Computed values

free-standing Hf0.5Zr0.5O2 slab (parent phase: polar orthorhombic Pca21, orientation: (100), cation layers: 4), polarization along the c axis, alternating Hf/Zr layers, coverage of 2 H2O per 26 Å² on each surface / PBEsol on r²SCAN+rVV10 geometries (remark: the same calculation in r2SCAN+rVV10 missed its lab check) / surface energy (mean of both faces, relative to the crystal and free H2O at 0 K) -0.18 J/m2
freestanding ZrO2 membrane with (100) faces and 6 cation layers, derived from the centrosymmetric Pbcn polymorph, (a, b, c) = (5.0, 5.6, 5.2) Å for indexing, 2:1 F-for-O exchange on both faces, 1 O replaced per face per 29 Å² cell / r²SCAN+rVV10 (remark: not checked against measurements; the Pbcn crystal isn't quite a minimum) / surface energy (mean of both faces, relative to the crystal and free HF and H2O at 0 K) 0.52 J/m2 / energy relative to the bulk monoclinic (P21/c) phase and free HF and H2O at 0 K 299.4 meV per cation / magnitude of the difference between its faces' vacuum levels 0.02 eV
free-standing HfO2 slab (parent phase: polar orthorhombic Pca21, orientation: (001), cation layers: 4), polar axis along c, 1×2 supercell, 1 O²⁻ transferred from the negative to the positive surface per 52 Å² / PBEsol on r²SCAN+rVV10 geometries (remark: not checked against measurements; it may have no barrier to the lower form; only metastable) / surface energy (mean of both faces) 1.95 J/m2 / energy relative to the bulk monoclinic (P21/c) phase 858.6 meV per cation / vacuum level at the polarization's positive face minus that at its negative face -0.83 eV
free-standing (001)-cut membrane of rutile-structured TiO2 (P42/mnm) comprising 10 cationic layers, 2×2 surface cell of 84 Å², each face with 2 units of 3 O exchanged for 2 N / PBEsol on r²SCAN+rVV10 geometries (remark: not checked against measurements) / surface energy (mean of both faces, relative to the crystal and free NH3 and H2O at 0 K) 2.98 J/m2 / energy change from the bare film (per 3 O replaced by 2 N, taking up NH3 and giving off H2O, negative if favorable) 4.361 eV / magnitude of the difference between its faces' vacuum levels 0.40 eV
a free-standing (0001) film of 4 cation layers cut from hexagonal (P-3m1) La2O3, indexed on a 3.9 × 3.9 × 6.1 Å cell, 2×2 cell, with 1 NH3 taken up on each face per 53 Å² cell / PBEsol on r²SCAN+rVV10 geometries (remark: not checked against measurements) / surface energy (mean of both faces, relative to the crystal and free NH3 at 0 K) 0.63 J/m2 / energy relative to the bulk hexagonal (P-3m1) phase and free NH3 at 0 K 263.8 meV per cation / energy change from the bare film (per NH3 taken up, negative if favorable) -0.538 eV
free-standing (101)-cut membrane of rutile-structured GeO2 (P42/mnm) comprising 6 cationic layers, pristine surfaces, 2D lattice optimized, areas of the initial as-cut cell / r²SCAN on r²SCAN+rVV10 geometries (remark: not checked against measurements) / surface energy (mean of both faces) 1.79 J/m2 / energy relative to the bulk rutile (P42/mnm) phase 431.1 meV per cation / magnitude of the difference between its faces' vacuum levels 0.00 eV